Formula & Space group & Method & Volume [Å³ per atom] \\
\hline
Sc2AsTe & #194 & MS0 & 22.9 \\